First-principles data

## am-In₂O₃, O atom (bonded to 4 In; 3.92 Å from the defect) at interstitial H (charge -1; as a hydroxyl; nearest metals In at 2.7 Å, In at 2.7 Å, In at 2.8 Å, In at 3.0 Å and In at 3.1 Å)
DFT-r2SCAN results
remark: not checked against measurements; a learned potential made the glass; it may ionize in a larger cell; metals trap two of the electrons, and in HSE06 such forms are almost never as stable as charge +1; without the cell's charged background, about 0.2 eV higher per unit of positive charge; with the core hole its sign may differ
initial-state O 1s binding-energy shift (relative to its element's mean in the defect-free film): 0.25 eV
initial-state O 1s binding-energy shift (relative to the same atom without the defect): 0.18 eV

## isolated neutral B–Cd atom pair, lowest electronic state found, positive if the Cd end is positive
scalar-relativistic r2SCAN results
dipole moment (0.125 Å apart): -0.34 D
dipole moment (0.15 Å apart): -0.37 D
dipole moment (0.2 Å apart): -0.42 D
dipole moment (0.25 Å apart): -0.09 D
dipole moment (0.3 Å apart): -0.20 D
dipole moment (0.35 Å apart): -0.46 D

## an isolated pair of neutral Rb and Au atoms, lowest electronic state found, relative to the separate atoms
scalar-relativistic r2SCAN results
remark: not checked against measurements
interaction energy (2.4 Å apart): -1.920 eV

## beta-Si₃N₄ (P6₃/m, hexagonal), Mg_{Si}, neutral, 2 unpaired electrons, averaged over directions
HSE06 (partly with r2SCAN force constants) + T-matrix and Boltzmann transport results
remark: the same calculation in r2SCAN missed its lab check; leaves out scattering by the defect's spin or reorientation; this method makes the pure crystal's conductivity far too high; the force constants are rough
lattice thermal conductivity at 300 K (1e17 defects/cm³): 204 W/(m K)
lattice thermal conductivity at 300 K (1e18 defects/cm³): 197 W/(m K)
lattice thermal conductivity at 300 K (1e19 defects/cm³): 156 W/(m K)
lattice thermal conductivity at 300 K (1e20 defects/cm³): 72.1 W/(m K)